First-principles data

r2SCAN+rVV10 run on Ca₂Bi₂Te₂S₃ (P3̄m1, #164) finished: cell volume per atom = 28.0 Å^3/atom
DFT (r2SCAN) run on Ba3Nb3O6(BO3)2 (P-62m) finished: cell volume per atom = 13.9 Å^3/atom